DFT results

Si4GeSn3 (space group Cmm2), +4.5% biaxial strain in the (001) plane | LDA | volume: 25.6 Å³/atom
AgNi2Sb (space group No. 225) | HSE06 | formation energy: -0.05 eV/atom